Computed values

According to DFT-HSE06, Y substituting for Ti (YTi) in anatase TiO$_{2}$ (charge +1, spin 1, about D2d symmetry, nucleus: O with 3 Ti at 1.92 to 1.99 Å, 2.68 Å from the atom with the most spin, mean of 8 alike) (remark: a lower, rearranged state exists) has a smallest-magnitude principal value of the ¹⁷O hyperfine tensor of -1.62 MHz, an oxygen-17 hyperfine interaction tensor eigenvalue with the middle absolute value of -1.64 MHz, a ¹⁷O principal hyperfine coupling constant (largest in magnitude) of -11.1 MHz and a core contribution to the ¹⁷O Fermi contact term of 2.58 MHz.
According to DFT-HSE06, W on In's site next to a vacancy of In in InGaZnO4 (P2/m) (Ga and Zn ordered in rows, charge +1, spin 1/2, on the In site with 6 O at a mean 2.19 Å and the In site with 6 O at a mean 2.19 Å, about C1 symmetry, nucleus: O with 1 Zn at 2.02 Å and 2 In at 2.22 to 2.23 Å, with the most spin) has a smallest-magnitude principal value of the ¹⁷O hyperfine tensor of 82.3 MHz, an oxygen-17 hyperfine interaction tensor eigenvalue with the middle absolute value of 83.3 MHz, a ¹⁷O principal hyperfine coupling constant (largest in magnitude) of -317 MHz and a core contribution to the ¹⁷O Fermi contact term of 115 MHz.
According to DFT-HSE06, As substituting for Al (AsAl) in α-Al$_{2}$O$_{3}$ (charge -3, spin 1/2, about C1 symmetry, nucleus: O with 3 Al at 1.81 to 1.85 Å and 1 As at 1.99 Å, 1.99 Å from the atom with the most spin) (remark: this charge is never the stable one) has a smallest-magnitude principal value of the ¹⁷O hyperfine tensor of -39.8 MHz, an oxygen-17 hyperfine interaction tensor eigenvalue with the middle absolute value of -40.7 MHz, a ¹⁷O principal hyperfine coupling constant (largest in magnitude) of -71.9 MHz and a core contribution to the ¹⁷O Fermi contact term of 7.11 MHz.
According to DFT-HSE06, C substituting for O paired with a H interstitial ($\mathrm{C_{O}}$–$\mathrm{H_{i}}$) in beta-Ga$_{2}$O$_{3}$ (charge 0, spin 1/2, on the O site with 3 Ga at a mean 1.91 Å, about Cs symmetry, nucleus: O with 3 Ga at 1.83 to 1.97 Å, 3.03 Å from the atom with the most spin, mean of 2 alike) (remark: this charge is never the stable one) has a smallest-magnitude principal value of the ¹⁷O hyperfine tensor of -12.7 MHz, an oxygen-17 hyperfine interaction tensor eigenvalue with the middle absolute value of -12.8 MHz, a ¹⁷O principal hyperfine coupling constant (largest in magnitude) of -34.7 MHz and a core contribution to the ¹⁷O Fermi contact term of 5.81 MHz.
At the DFT-HSE06 level, As substituting for Si paired with a H interstitial ($\mathrm{As_{Si}}$–$\mathrm{H_{i}}$) in alpha-quartz SiO$_{2}$ (P3$_{2}$21, #154) (charge -1, spin 1/2, about C1 symmetry, nucleus: O with 1 Si at 1.58 Å and 1 As at 1.98 Å, 1.98 Å from the atom with the most spin) (remark: this charge is never the stable one) shows a smallest-magnitude principal value of the ¹⁷O hyperfine tensor of -48.1 MHz, an oxygen-17 hyperfine interaction tensor eigenvalue with the middle absolute value of -49.5 MHz, a ¹⁷O principal hyperfine coupling constant (largest in magnitude) of -72.4 MHz and a core contribution to the ¹⁷O Fermi contact term of 4.23 MHz.
At the DFT-HSE06 level, P on O's site in MgO (Fm-3m) (charge +1, spin 1, about D3d symmetry, nucleus: O with 6 Mg at 2.09 to 2.12 Å, 3.04 Å from the atom with the most spin, mean of 6 alike) shows a smallest-magnitude principal value of the ¹⁷O hyperfine tensor of 0.00 MHz, an oxygen-17 hyperfine interaction tensor eigenvalue with the middle absolute value of 0.14 MHz, a ¹⁷O principal hyperfine coupling constant (largest in magnitude) of -4.60 MHz and a core contribution to the ¹⁷O Fermi contact term of 1.11 MHz.
According to DFT-HSE06, a H interstitial paired with a H interstitial ($\mathrm{H_{i}}$–$\mathrm{H_{i}}$) in ordered Hf$_{0.5}$Zr$_{0.5}$O$_{2}$ (Pc, #7) (polar orthorhombic phase, Hf and Zr in alternate (001) planes, charge -1, spin 1/2, about C1 symmetry, nucleus: O with 1 H at 2.02 Å, 2 Hf at 2.06 to 2.07 Å and 1 Zr at 2.25 Å, 2.25 Å from the atom with the most spin) (remark: this charge is never the stable one) has a smallest-magnitude principal value of the ¹⁷O hyperfine tensor of -12.4 MHz, an oxygen-17 hyperfine interaction tensor eigenvalue with the middle absolute value of -12.7 MHz, a ¹⁷O principal hyperfine coupling constant (largest in magnitude) of -22.3 MHz and a core contribution to the ¹⁷O Fermi contact term of 1.75 MHz.
According to DFT-HSE06, a Co interstitial ($\mathrm{Co_{i}}$) in baddeleyite-type HfO$_{2}$ (charge +1, spin 1, about Ci symmetry, nucleus: O with 4 Hf at 2.17 to 2.27 Å, 2.61 Å from the atom with the most spin, mean of 2 alike) has a smallest-magnitude principal value of the ¹⁷O hyperfine tensor of -4.90 MHz, an oxygen-17 hyperfine interaction tensor eigenvalue with the middle absolute value of -5.01 MHz, a ¹⁷O principal hyperfine coupling constant (largest in magnitude) of -10.3 MHz and a core contribution to the ¹⁷O Fermi contact term of 0.98 MHz.
According to DFT-HSE06, a H interstitial ($\mathrm{H_{i}}$) in C-type Y$_{2}$O$_{3}$ (charge 0, spin 1/2, about C3 symmetry, nucleus: O with 4 Y at 2.26 to 2.32 Å and 1 H at 2.51 Å, 2.51 Å from the atom with the most spin, mean of 3 alike) (remark: this charge is never the stable one) has a smallest-magnitude principal value of the ¹⁷O hyperfine tensor of -4.61 MHz, an oxygen-17 hyperfine interaction tensor eigenvalue with the middle absolute value of -4.70 MHz, a ¹⁷O principal hyperfine coupling constant (largest in magnitude) of -30.3 MHz and a core contribution to the ¹⁷O Fermi contact term of 7.11 MHz.
According to DFT-HSE06, C on O's site next to a vacancy of O in bixbyite In2O3 (Ia-3) (charge +1, spin 1/2, about C1 symmetry, nucleus: O with 4 In at 2.16 to 2.21 Å, 2.93 Å from the atom with the most spin) (remark: this charge is never the stable one) has a smallest-magnitude principal value of the ¹⁷O hyperfine tensor of -17.3 MHz, an oxygen-17 hyperfine interaction tensor eigenvalue with the middle absolute value of -17.6 MHz, a ¹⁷O principal hyperfine coupling constant (largest in magnitude) of -38.8 MHz and a core contribution to the ¹⁷O Fermi contact term of 5.69 MHz.
At the DFT-HSE06 level, As substituting for O (AsO) in wurtzite ZnO (charge +1, spin 1, about C1 symmetry, nucleus: O with 4 Zn at 1.93 to 2.00 Å, 3.26 Å from the atom with the most spin, mean of 3 alike) shows a smallest-magnitude principal value of the ¹⁷O hyperfine tensor of -4.97 MHz, an oxygen-17 hyperfine interaction tensor eigenvalue with the middle absolute value of -5.06 MHz, a ¹⁷O principal hyperfine coupling constant (largest in magnitude) of -18.6 MHz and a core contribution to the ¹⁷O Fermi contact term of 3.69 MHz.
At the DFT-HSE06 level, interstitial H next to interstitial H in HfSiO4 (I41/amd) (charge -1, spin 1/2, about C2 symmetry, nucleus: O with 1 Si at 1.74 Å and 2 Hf at 2.10 to 2.11 Å, 2.1 Å from the atom with the most spin, mean of 2 alike) (remark: this charge is never the stable one) shows a smallest-magnitude principal value of the ¹⁷O hyperfine tensor of 7.43 MHz, an oxygen-17 hyperfine interaction tensor eigenvalue with the middle absolute value of 8.06 MHz, a ¹⁷O principal hyperfine coupling constant (largest in magnitude) of -8.85 MHz and a core contribution to the ¹⁷O Fermi contact term of 3.79 MHz.